formula; symmetry; functional; lowest optical phonon at the zone centre (negative if imaginary) [cm⁻¹]
Al3CuAg4; #10; EAM (force field); 50.19